HSE06 on r2SCAN geometries run on low-density amorphous structure of InGaZnO4 at 5.53 grams per cubic centimetre, O atom (bonded to 2 In and 1 Ga at 1.87 to 2.01 Å), pristine structure from quench run 5 (remark: such values missed their lab check; a learned potential made the glass) finished: quadrupole coupling C_Q of ¹⁷O = 5.59 MHz